{"compound": "Na4Cr3FeO8", "space_group": "C2", "method": "PBE+U", "largest atomic spin magnetic moment [μ_B]": 4.270}